Compound, Space group, Case, Theory, Remark, Result, observed
rhombohedral Ba₆Ni₃Sc₂IrO₁₈, R3̄m, -, r2SCAN+U, -, bulk modulus 135 GPa, -
hexagonal SrMnO₃ (strontium manganese trioxide), P6₃/mmc, -, derived from the RPA on the spins' coupling (on r2SCAN+U's orbitals), -, lead of the best antiparallel order over parallel spins by the RPA 121 meV per magnetic atom, -
triclinic Cs₁₀CrO₅(N₃)₅F, P1, "(011) face, NM calculation", r2SCAN+rVV10, perhaps lowered by a distortion, surface energy 0.27 J/m2, -
chalcopyrite-type copper iron diselenide, -, -, DFT (r2SCAN), -, density 5.45 g/cm³; energy above competing phases 29 meV/atom; cohesive energy 3.76 eV/atom, "density 5.45 g/cm³ (eskebornite, X-ray density)"
trigonal KBaLaTi₂ReO₉, P3m1, -, hybrid DFT (HSE06), -, formation energy -2.81 eV/atom, -
cubic Sr₄TiV₃O₁₂, Im3̄m, -, DFT (r2SCAN), -, volume 11.5 Å³/atom, -
tetragonal Mg₂WFe, P4/nmm, -, DFT (r2SCAN), the magnetic order is undecided, size of the spin polarisation at Fermi level 20 %; lead of parallel spins over the best other order 0.0 meV per magnetic atom, -
Co4Pd6Pt4Be, I4/mmm, -, DFT-PBEsol, -, bulk modulus 228 GPa, -
monoclinic YRuO₄, P2₁/c, -, hybrid DFT (HSE06), -, largest atomic moment 1.49 μB; magnetisation 0.00 T; lead of parallel spins over the best other order -92 meV per magnetic atom, -
hexagonal Li₅Ni₃N₃, P6̄2m, -, DFT (r2SCAN), -, formation energy -0.41 eV/atom, -
monoclinic W₆Ge, C2/m, -, DFT (r2SCAN), -, density 17.84 g/cm³; energy above competing phases 144 meV/atom; cohesive energy 7.24 eV/atom; states at Fermi level 0.40 per eV per atom, -
Sn2VO4, P42/mbc, -, DFT (r2SCAN), -, magnetic moment 0.00 μB/atom, -